First-principles data

Formula	System	Theory	Remark	Result
amorphous In-Ga oxide (In:Ga = 2:1)	O atom (bonded to 3 In and 1 Ga; 3.55 Å from the defect) at interstitial H (charge -1; as a hydroxyl; nearest metals In at 2.1 Å, In at 2.4 Å, In at 2.4 Å, In at 2.7 Å and In at 2.8 Å)	HSE06 on r²SCAN geometries	such values missed their lab check; a learned potential made the glass; the structure isn't a minimum in HSE06; it may ionize in a larger cell; metals trap two of the electrons, and in HSE06 such forms are almost never as stable as charge +1	nuclear quadrupole coupling constant C_Q of ¹⁷O 1.51 MHz
amorphous mixed oxide of indium, gallium and zinc in the atomic proportions 1:4:1	O atom (bonded to 1 In, 1 Ga and 1 Zn; 3.44 Å from the defect) at an O vacancy with one H 2.0 Å away (charge -1; as H on metal; the missing O was bonded to 1 In and 2 Ga; the metals nearest to the vacant site are Ga at 1.5 Å, In at 1.6 Å, Ga at 2.3 Å, Ga at 3.3 Å and Zn at 3.6 Å)	LAK on r²SCAN geometries	such values missed their lab check; a learned potential made the glass; metals trap two of the electrons, and in HSE06 such forms are almost never as stable as charge +1	nuclear quadrupole coupling constant C_Q of ¹⁷O 3.78 MHz
amorphous In-Zn-O with In:Zn = 1:1	O atom (bonded to 2 In and 1 Zn; 3.28 Å from the defect) at an O vacancy (charge 0; the missing O was bonded to 2 In and 2 Zn; nearest metals Zn at 1.7 Å, In at 1.8 Å, In at 2.1 Å, Zn at 2.3 Å and Zn at 3.0 Å)	LAK on r²SCAN geometries	such values missed their lab check; a learned potential made the glass	nuclear quadrupole coupling constant C_Q of ¹⁷O 3.76 MHz
amorphous Ga-Zn-O with Ga:Zn = 1:5	O atom (bonded to 1 Ga and 3 Zn; 3.45 Å from the defect) at an O vacancy holding two H (charge 0; as two H on metals; the missing O was bonded to 4 Zn; nearest metals Zn at 2.0 Å, Zn at 2.1 Å, Zn at 2.4 Å, Zn at 2.8 Å and Zn at 2.9 Å)	LAK on r²SCAN geometries	such values missed their lab check; a learned potential made the glass; includes a lasting rearrangement of the glass	nuclear quadrupole coupling constant C_Q of ¹⁷O -3.12 MHz
InGaZnO4 (amorphous)	O atom (bonded to 4 Zn; 2.85 Å from the defect) at an O vacancy with one H 2.2 Å away (charge -1; as H on metal; the missing O was bonded to 1 Ga and 2 Zn; the metals nearest to the vacant site are Zn at 1.6 Å, Ga at 1.7 Å, Zn at 1.7 Å, Zn at 2.7 Å and Zn at 3.3 Å)	r2SCAN	such values missed their lab check; a learned potential made the glass; it may ionize in a larger cell; metals trap two of the electrons, and in HSE06 such forms are almost never as stable as charge +1	nuclear quadrupole coupling constant C_Q of ¹⁷O -1.41 MHz; EFG asymmetry parameter η 0.67
amorphous In-Ga-O with In:Ga = 1:2	O atom (neighbours Ga at 1.83 Å (which has 4 O), In at 2.12 Å (5 O), In at 2.17 Å (5 O); 2.51 Å from the defect) at an O vacancy holding one H (charge +1; as H on metal; the missing O was bonded to 2 In and 1 Ga; nearest metals Ga at 1.7 Å, In at 2.1 Å, In at 2.3 Å, Ga at 3.4 Å and Ga at 3.5 Å)	HSE06 on r²SCAN geometries	such values missed their lab check; a learned potential made the glass	nuclear quadrupole coupling constant C_Q of ¹⁷O 6.52 MHz; EFG asymmetry parameter η 0.21
amorphous mixed oxide of indium, gallium and zinc in the atomic proportions 1:3:6	O atom (bonded to 4 Zn; 2.80 Å from the defect) at an O vacancy holding one H (charge +1; as H on metal; the missing O was bonded to 2 Ga and 2 Zn; nearest metals Zn at 1.8 Å, Ga at 1.9 Å, Ga at 2.4 Å, Zn at 2.4 Å and Ga at 3.5 Å)	LAK on r²SCAN geometries	such values missed their lab check; a learned potential made the glass; the sign means little, as η is near 1	nuclear quadrupole coupling constant C_Q of ¹⁷O 1.77 MHz
amorphous mixed oxide of indium, gallium and zinc in the atomic proportions 10:1:1	O atom (bonded to 3 In and 1 Zn; to 4 In without the defect; 3.87 Å from the defect) at interstitial H (charge +1; as a hydroxyl; nearest metals Zn at 2.5 Å, In at 2.8 Å, In at 2.9 Å, In at 2.9 Å and In at 3.0 Å)	HSE06 on r²SCAN geometries	such values missed their lab check; a learned potential made the glass	nuclear quadrupole coupling constant C_Q of ¹⁷O -2.41 MHz
Ga2O3 (amorphous)	O atom (bonded to 3 Ga at 1.85 to 1.95 Å) (the 4th highest in coupling of 4 such), defect-free, quenched sample 7	LAK on r²SCAN geometries	such values missed their lab check; a learned potential made the glass	nuclear quadrupole coupling constant C_Q of ¹⁷O 4.97 MHz
amorphous mixed oxide of indium, gallium and zinc in the atomic proportions 2:1:3	O atom (bonded to 1 In, 1 Ga and 1 Zn; to 1 In, 1 Ga and 2 Zn without the defect; 2.55 Å from the defect) at an O vacancy (charge 0; the missing O was bonded to 2 In, 1 Ga and 1 Zn; nearest metals In at 2.3 Å, In at 2.4 Å, Zn at 2.5 Å, Ga at 3.0 Å and Zn at 3.2 Å)	r2SCAN	such values missed their lab check; a learned potential made the glass	nuclear quadrupole coupling constant C_Q of ¹⁷O 5.92 MHz; EFG asymmetry parameter η 0.20
amorphous In-Ga-Zn oxide (In:Ga:Zn = 2:1:2)	O atom (of a hydroxyl; neighbours Zn at 2.07 Å (which has 4 O), In at 2.27 Å (6 O), In at 2.37 Å (6 O); H at 0.970 Å; 0.97 Å from the defect) at interstitial H (charge +1; as a hydroxyl; nearest metals Zn at 2.4 Å, In at 2.7 Å, In at 2.7 Å, In at 2.8 Å and Zn at 2.9 Å)	r2SCAN	such values missed their lab check; a learned potential made the glass	nuclear quadrupole coupling constant C_Q of ¹⁷O -5.93 MHz; EFG asymmetry parameter η 0.40
amorphous In-Ga oxide (In:Ga = 1:5)	O atom (bonded to 1 In and 2 Ga; 2.63 Å from the defect) at interstitial H (charge +1; as a hydroxyl; nearest metals Ga at 2.3 Å, Ga at 2.5 Å, Ga at 2.7 Å, In at 2.9 Å and In at 3.1 Å)	r2SCAN	such values missed their lab check; a learned potential made the glass; the sign means little, as η is near 1	nuclear quadrupole coupling constant C_Q of ¹⁷O 4.04 MHz; EFG asymmetry parameter η 0.99
amorphous mixed oxide of indium, gallium and zinc in the atomic proportions 2:3:1	O atom (bonded to 2 In, 1 Ga and 1 Zn; 2.67 Å from the defect) at interstitial H (charge -1; as a hydroxyl; nearest metals Ga at 2.1 Å, Ga at 2.3 Å, In at 2.4 Å, Zn at 2.7 Å and Zn at 3.2 Å)	r2SCAN	such values missed their lab check; a learned potential made the glass; the structure isn't a minimum in HSE06; metals trap two of the electrons, and in HSE06 such forms are almost never as stable as charge +1	nuclear quadrupole coupling constant C_Q of ¹⁷O 3.43 MHz; EFG asymmetry parameter η 0.63
In2O3 (amorphous)	O atom (bonded to 4 In; 3.20 Å from the defect) at interstitial H (charge -1; as a hydroxyl; nearest metals In at 2.6 Å, In at 2.7 Å, In at 2.8 Å, In at 2.8 Å and In at 2.9 Å)	r2SCAN	such values missed their lab check; a learned potential made the glass; metals trap two of the electrons, and in HSE06 such forms are almost never as stable as charge +1; includes a lasting rearrangement of the glass	nuclear quadrupole coupling constant C_Q of ¹⁷O 1.00 MHz; EFG asymmetry parameter η 0.80
amorphous mixed oxide of indium, gallium and zinc in the atomic proportions 3:1:1	O atom (bonded to 2 In, 1 Ga and 1 Zn; to 2 In and 1 Zn without the defect; 2.47 Å from the defect) at an O vacancy with one H 2.8 Å away (charge -1; as H on metal; the missing O was bonded to 3 In; the metals nearest to the vacant site are In at 1.6 Å, In at 1.8 Å, In at 2.3 Å, In at 3.2 Å and Ga at 3.6 Å)	r2SCAN	such values missed their lab check; a learned potential made the glass; it may ionize in a larger cell; metals trap two of the electrons, and in HSE06 such forms are almost never as stable as charge +1	nuclear quadrupole coupling constant C_Q of ¹⁷O -2.75 MHz; EFG asymmetry parameter η 0.71
amorphous Ga-Zn oxide (Ga:Zn = 2:1)	O atom (bonded to 2 Ga and 1 Zn; 3.62 Å from the defect) at interstitial H (charge +1; as a hydroxyl; nearest metals Ga at 2.3 Å, Zn at 2.5 Å, Zn at 2.5 Å, Ga at 2.9 Å and Ga at 3.1 Å)	r2SCAN	such values missed their lab check; a learned potential made the glass	nuclear quadrupole coupling constant C_Q of ¹⁷O 4.62 MHz; EFG asymmetry parameter η 0.38